PBEsol on HSE06 geometries predicts that an In dangling bond (backed by two P and one O) (charge +1; 0.6 Å into the InP from the interface; nearest its centre are In at 0.0 Å, O at 2.1 Å and O at 2.3 Å) in a stack of Al2O3 on In-terminated InP(001) (remark: atoms' shifts narrowly missed their lab check; one small model of the interface; the defect has rebonded away from its first site) has a defect-induced In 3d BE shift without final-state effects (one atom 4.1 Å from the defect center, higher signed value of the 2 site types there) of 0.45 eV, an initial-state contribution to the defect-induced O 1s binding-energy shift of an atom 4.2 Å from the defect's center of 0.36 eV, an initial-state contribution to the defect-induced O 1s binding-energy shift of an atom 4.4 Å from the defect's center of 0.22 eV and an initial-state ΔBE(In 3d) due to the defect (avg. of 2 atoms, 4.4 Å from defect center) of 0.26 eV.
r²SCAN on HSE06 geometries predicts that Re on Si's site in beta-Si3N4 (P63/m) (charge 0, spin 1/2, about Cs symmetry, nucleus: N with 2 Si at 1.72 Å and 1 Re at 2.04 Å, 2.04 Å from the atom with the most spin) has a quadrupolar coupling constant CQ for nitrogen-14 of -2.41 MHz and a spin density integrated over the atom's Voronoi cell of 0.035 electrons.